First-principles data

Calculations on an atomically thin sheet of BiOI (under an in-plane biaxial strain of +2.25%) with LDA yield an ionization energy of 6.60 eV.